Q: What does LDA give for Fe6Sn3SiGe2 (#71)?
A: The computed band gap is 0.00 eV.

Task: estimate the HSE06 result for scheelite SrWO4 (#88) (uniaxial ε_[110] = +1.5%, ε_⊥ = 0).
Answer: computed band gap 6.05 eV

Task: estimate the PBEsol result for ordered Ta5Si0.5Ge0.5 (#12).
Answer: computed band gap 0.00 eV

Q: What does PBEsol give for CdZn2STe2 (#119)?
A: The computed band gap is 0.76 eV.

Task: estimate the HSE06 result for Ti2BN (#63) (+2.25% [100]/[010] shear strain).
Answer: computed band gap 0.00 eV

Q: What does MGGAC give for AlB7N8 (P3m1) (-0.5% biaxial strain in the (0001) plane)?
A: The computed band gap is 3.89 eV.

Experiment gives GaN (wurtzite, P63mc) a band gap of 3.44 eV (300 K).
Task: estimate the LDA result for NaCl-type GaN.
Answer: computed band gap 0.40 eV

Task: estimate the GW (G0W0@PBE) result for AlBP2 (#115).
Answer: computed band gap 1.32 eV